Calculated properties

r2SCAN-D4/SMD//B3LYP-D4 predicts that the aqueous cleavage of the Si-Si bond of SiH(OH)-Si on an edge of a ten-atom cage cut from silicon and capped with H, as on a (100) face (a cluster model of silicon) by acid hydrolysis with H3O⁺ (3 further explicit waters, etchant at 1 mol/L, direct path with no adduct) (remark: this method missed its lab check; the change with temperature is unreliable; probably too high, as the hydronium must stay beside the bond) has a base-10 logarithm of the per-bond Eyring rate in s⁻¹ at 80 °C and an etchant concentration of 1 mol L⁻¹ of -8.7 and a base-10 logarithm of the per-bond Eyring rate in s⁻¹ at 160 °C and an etchant concentration of 1 mol L⁻¹ of -6.8.
DLPNO-CCSD(T)/CBS//B3LYP-D4 plus ωB97M-V/SMD solvation predicts that the aqueous cleavage of the Si-O bond of Si(CH3)(OH)2-OSiH3 (a cluster model of a low-k organosilicate) by OH⁻ (no further explicit waters, etchant at 1 mol/L, associative path) (remark: this method missed its lab check; the change with temperature is unreliable; with so few waters the barrier may be far off) has a base-10 logarithm of the per-bond Eyring rate in s⁻¹ at 80 °C and an etchant concentration of 1 mol L⁻¹ of 3.8.